Crystal, Symmetry, System, Method, Remark, Anisotropic component (A∥ − A_iso)/2 of the ⁹¹Zr hyperfine tensor [MHz]
monoclinic zirconium oxide, -, "S incorporated on the O sublattice, charge -1, spin 1/2, on the O site with 3 Zr at a mean 2.09 Å, about C1 symmetry, nucleus: Zr with 7 O at 2.06 to 2.30 Å, 5.63 Å from the atom with the most spin", DD-PBE0 on HSE06 geometries, "hardly checked against measurements for such a metal; the orbital term is left out, and may be large; the isotropic part lacks core polarization", 0.32
hafnium zirconate, "Pc, monoclinic", "complex of La incorporated on the Zr sublattice and Y incorporated on the Zr sublattice, polar orthorhombic phase, Hf and Zr in alternate (001) planes, charge -1, spin 1/2, about C1 symmetry, nucleus: Zr with 7 O at 2.05 to 2.21 Å, 3.11 Å from the atom with the most spin", HSE06, this charge is never the stable one; the isotropic part lacks core polarization, 0.16